Task: estimate the r2SCAN on HSE06 geometries result for Mo on Ti's site in rutile TiO2 (P42/mnm) (charge 0, spin 1, about C2h symmetry, nucleus: Mo with 6 O at 1.97 to 2.05 Å, part of the defect and with the most spin) (remark: transition-metal guests' couplings missed their lab check; the orbital term is left out, and may be large).
Answer: isotropic ⁹⁵Mo hyperfine coupling a 70.9 MHz and anisotropic ⁹⁵Mo hyperfine constant b (A∥ = a + 2b) -13.4 MHz

Task: estimate the DD-PBE0 on HSE06 geometries result for Mo$_{Ge}$ in rutile GeO$_{2}$ (charge 0, spin 1, about D2h symmetry, nucleus: Mo with 6 O at 1.97 to 1.99 Å, part of the defect and with the most spin) (remark: transition-metal guests' couplings missed their lab check; the orbital term is left out, and may be large).
Answer: isotropic ⁹⁵Mo hyperfine coupling a 78.8 MHz and anisotropic ⁹⁵Mo hyperfine constant b (A∥ = a + 2b) -14.1 MHz

Q: What does PBEsol on HSE06 geometries give for Mo on Ga's site in beta-Ga2O3 (C2/m) (charge +1, spin 1, on the Ga site with 6 O at a mean 2.00 Å, about C1 symmetry, nucleus: Mo with 6 O at 1.94 to 2.11 Å, part of the defect and with the most spin) (remark: transition-metal guests' couplings missed their lab check; the orbital term is left out, and may be large)?
A: The isotropic ⁹⁵Mo hyperfine coupling a is 55.2 MHz and the anisotropic ⁹⁵Mo hyperfine constant b (A∥ = a + 2b) is -15.5 MHz.

Task: estimate the HSE06 result for Mo$_{Zr}$ in monoclinic ZrO$_{2}$ (P2$_{1}$/c, no. 14) (charge 0, spin 1, about C1 symmetry, nucleus: Mo with 7 O at 2.02 to 2.21 Å, part of the defect and with the most spin) (remark: transition-metal guests' couplings missed their lab check; the orbital term is left out, and may be large).
Answer: isotropic ⁹⁵Mo hyperfine coupling a 91.5 MHz and anisotropic ⁹⁵Mo hyperfine constant b (A∥ = a + 2b) -9.35 MHz